DFT results

At the r²SCAN+rVV10 level, ullmannite-type PdSbS shows a mass density of 7.20 g/cm3, an energy above the convex hull of competing phases of -57 meV per atom, a crystal binding energy relative to isolated atoms of 3.90 eV/atom and a density of states at the Fermi level of 0.35 per eV per atom.
According to r2SCAN, hexagonal WRh$_{5}$ intermetallic (P$\bar{6}$2m) has a mass density of 13.85 g/cm3, an energy above the convex hull of competing phases of 18 meV per atom, a crystal binding energy relative to isolated atoms of 6.05 eV/atom and a density of states at the Fermi level of 1.00 per eV per atom.
At the r2SCAN level, Th5BS4 (I4/m) shows a mass density of 9.22 g/cm3, an energy above the convex hull of competing phases of 9 meV per atom, a crystal binding energy relative to isolated atoms of 6.51 eV/atom and a density of states at the Fermi level of 0.50 per eV per atom.
At the r2SCAN level, Ce6VO12 (R-3) shows a mass density of 6.51 g/cm3, an energy above the convex hull of competing phases of 45 meV per atom and a crystal binding energy relative to isolated atoms of 6.87 eV/atom.
According to r2SCAN, rhombohedral Zr$_{2}$AsTe (R3m) has a mass density of 7.08 g/cm3, an energy above the convex hull of competing phases of 69 meV per atom, a crystal binding energy relative to isolated atoms of 5.25 eV/atom and a density of states at the Fermi level of 0.58 per eV per atom.
According to r2SCAN, trigonal Ba$_{2}$GaSn$_{3}$ intermetallic (P3m1) has a mass density of 5.70 g/cm3, an energy above the convex hull of competing phases of 14 meV per atom, a crystal binding energy relative to isolated atoms of 3.45 eV/atom and a density of states at the Fermi level of 0.32 per eV per atom.
At the r2SCAN level, D022 VAl$_{3}$ shows a mass density of 3.80 g/cm3, an energy above the convex hull of competing phases of -107 meV per atom, a crystal binding energy relative to isolated atoms of 4.20 eV/atom and a density of states at the Fermi level of 0.17 per eV per atom.
According to r2SCAN, hexagonal LiIO$_{3}$ has a mass density of 4.52 g/cm3, an energy above the convex hull of competing phases of -66 meV per atom and a crystal binding energy relative to isolated atoms of 3.27 eV/atom. Measurements on it find a density of 4.502 g/cm³ (305 K).
According to r2SCAN, hexagonal Hf$_{2}$Al$_{3}$C$_{4}$ (hafnium aluminum carbide) (P6$_{3}$/mmc) has a mass density of 7.65 g/cm3, an energy above the convex hull of competing phases of 0 meV per atom, a crystal binding energy relative to isolated atoms of 6.61 eV/atom and a density of states at the Fermi level of 0.09 per eV per atom.
At the r2SCAN level, monoclinic ordered Hf$_{0.5}$Zr$_{0.5}$Ir (Pm) (no spin) shows a mass density of 15.19 g/cm3, a crystal binding energy relative to isolated atoms of 7.55 eV/atom and a density of states at the Fermi level of 0.472 per eV per atom.
At the r2SCAN level, tetragonal ZrTiAs (zirconium titanium arsenide) (I4/mmm) shows a mass density of 6.70 g/cm3, an energy above the convex hull of competing phases of -86 meV per atom, a crystal binding energy relative to isolated atoms of 5.50 eV/atom and a density of states at the Fermi level of 0.46 per eV per atom.
At the r2SCAN level, tetragonal Zr$_{3}$Te (zirconium telluride) (I$\bar{4}$) shows a mass density of 7.25 g/cm3, an energy above the convex hull of competing phases of -20 meV per atom, a crystal binding energy relative to isolated atoms of 5.41 eV/atom and a density of states at the Fermi level of 0.70 per eV per atom.
According to r²SCAN+U+rVV10, ScTe2 (Immm) has a mass density of 6.15 g/cm3, an energy above the convex hull of competing phases of 56 meV per atom and a density of states at the Fermi level of 0.28 per eV per atom.
At the r2SCAN level, ScFe6Ge6 (P6/mmm) shows a mass density of 7.53 g/cm3, an energy above the convex hull of competing phases of -13 meV per atom, a crystal binding energy relative to isolated atoms of 4.46 eV/atom and a density of states at the Fermi level of 0.41 per eV per atom.
At the r2SCAN level, trigonal Ba$_{8}$Nb$_{7}$O$_{24}$ (barium niobium oxide) (P$\bar{3}$m1) shows a mass density of 6.42 g/cm3, an energy above the convex hull of competing phases of -1 meV per atom, a crystal binding energy relative to isolated atoms of 6.50 eV/atom and a density of states at the Fermi level of 0.12 per eV per atom.
At the r²SCAN+D4 level, 1T-HfSe$_{2}$ shows a mass density of 7.24 g/cm3 and an energy above the convex hull of competing phases of -222 meV per atom. When it is measured, the density is 7.46 g/cm³.
At the r2SCAN level, tetragonal AgAlSiTe$_{4}$ (I$\bar{4}$) shows a mass density of 5.13 g/cm3, an energy above the convex hull of competing phases of 2 meV per atom and a crystal binding energy relative to isolated atoms of 3.18 eV/atom.
According to r2SCAN, orthorhombic Mn$_{2}$Fe$_{3}$Ga$_{3}$ intermetallic (Pmmm) has a mass density of 7.80 g/cm3, an energy above the convex hull of competing phases of 47 meV per atom, a crystal binding energy relative to isolated atoms of 3.76 eV/atom and a density of states at the Fermi level of 0.51 per eV per atom.
At the r2SCAN level, orthorhombic Sr$_{2}$Ir$_{2}$Cu intermetallic (Immm) shows a mass density of 9.28 g/cm3, an energy above the convex hull of competing phases of 15 meV per atom, a crystal binding energy relative to isolated atoms of 4.62 eV/atom and a density of states at the Fermi level of 0.29 per eV per atom.
At the rev-vdW-DF2 level, galena (PbS) shows a mass density of 7.48 g/cm3 and an energy above the convex hull of competing phases of -317 meV per atom. Experimentally, PbS (Fm-3m) has a density of 7.58 g/cm³ (galena).
According to r²SCAN+rVV10, rhombohedral SrGeN (R$\bar{3}$m) has a mass density of 4.67 g/cm3, an energy above the convex hull of competing phases of 132 meV per atom, a crystal binding energy relative to isolated atoms of 4.26 eV/atom and a density of states at the Fermi level of 0.09 per eV per atom.
According to r2SCAN, hexagonal PrMgPt intermetallic (P$\bar{6}$2m) has a mass density of 8.70 g/cm3, an energy above the convex hull of competing phases of -45 meV per atom and a density of states at the Fermi level of 0.78 per eV per atom.
At the r2SCAN level, tetragonal Fe$_{3}$Si (iron silicide) (I$\bar{4}$2m) shows a mass density of 6.91 g/cm3, an energy above the convex hull of competing phases of 71 meV per atom, a crystal binding energy relative to isolated atoms of 4.81 eV/atom and a density of states at the Fermi level of 0.57 per eV per atom. As measured, Fe3Si (Fm-3m) has a density of 7.24 g/cm³ (X-ray).
According to r2SCAN, orthorhombic HfAsTe (Immm) has a mass density of 9.37 g/cm3, an energy above the convex hull of competing phases of 22 meV per atom, a crystal binding energy relative to isolated atoms of 4.73 eV/atom and a density of states at the Fermi level of 0.12 per eV per atom.
According to r2SCAN, orthorhombic La$_{2}$Y$_{2}$As$_{3}$S (Cmmm) has a mass density of 5.58 g/cm3, an energy above the convex hull of competing phases of 70 meV per atom, a crystal binding energy relative to isolated atoms of 5.39 eV/atom and a density of states at the Fermi level of 0.24 per eV per atom.
At the r2SCAN level, tetragonal Ag$_{2}$CdGeS$_{4}$ (I$\bar{4}$) shows a mass density of 4.76 g/cm3, an energy above the convex hull of competing phases of -9 meV per atom and a crystal binding energy relative to isolated atoms of 3.26 eV/atom. Measurements on Ag2CdGeS4 (orthorhombic) find a density of 4.827 g/cm³ (calculated from X-ray cell).
According to rev-vdW-DF2, alpha-SnS has a mass density of 5.09 g/cm3 and an energy above the convex hull of competing phases of -123 meV per atom. When it is measured, the density is 5.2 g/cm³ (herzenbergite, from X-ray cell).
According to PBEsol, tetragonal Nb$_{4}$CrSi$_{3}$ (niobium chromium silicide) (I4/mcm) has a mass density of 7.13 g/cm3, an energy above the convex hull of competing phases of 21 meV per atom and a density of states at the Fermi level of 0.66 per eV per atom.
At the r2SCAN level, tetragonal ordered Ga$_{0.5}$Al$_{0.5}$Sb (P$\bar{4}$m2) shows a mass density of 4.84 g/cm3, an energy above the convex hull of competing phases of 3 meV per atom and a crystal binding energy relative to isolated atoms of 3.13 eV/atom.
At the r2SCAN level, tetragonal LaNi$_{4}$In$_{6}$ intermetallic (I$\bar{4}$2m) shows a mass density of 8.20 g/cm3, an energy above the convex hull of competing phases of 2 meV per atom, a crystal binding energy relative to isolated atoms of 3.70 eV/atom and a density of states at the Fermi level of 0.32 per eV per atom.
At the r2SCAN level, orthorhombic Ti$_{3}$MnB$_{4}$ (titanium manganese boride) (Pmmm) shows a mass density of 5.16 g/cm3, an energy above the convex hull of competing phases of 17 meV per atom, a crystal binding energy relative to isolated atoms of 6.12 eV/atom and a density of states at the Fermi level of 0.25 per eV per atom.
At the r2SCAN level, L21 Au$_{2}$MnAl shows a mass density of 12.25 g/cm3, an energy above the convex hull of competing phases of 17 meV per atom, a crystal binding energy relative to isolated atoms of 3.77 eV/atom and a density of states at the Fermi level of 0.36 per eV per atom.